DFT results

1. HfCu2Zn3 (space group P63/mmc): DFT (r2SCAN) ΔEf -0.16 eV/atom